Computed values

Within HSE06 ΔSCF on r2SCAN+rVV10 geometries, a surface As atom (bonded to 3 Ga, and to Mo of the adsorbate; 0.3 Å below the adsorbate-free surface's top heavy atom) beside intact adsorbed MoO2Cl2 on bare GaAs(110) (coverage 0.74 per nm²) (remark: its lab check passed, but had no case like this; its calibration, in a metal, may not carry over) is found to have an As 3d5/2 binding energy (referenced to the vacuum level of the adsorbate-free surface, calibrated to one measured line) of 46.09 eV.